Task: estimate the r²SCAN+rVV10 result for an F atom (in C4F4; bonded to C; F-C 1.30 Å) of reacted hexafluorobutadiene (split into C4F4 (on Hf and O) and 2 × F (on Hf)) on bare m-HfO2(001) surface (coverage 0.95 per nm²) (remark: the surface is metastable, as it has a lower form; other products may be lower).
Answer: height h above the top non-H atom of the adsorbate-free slab 2.1 Å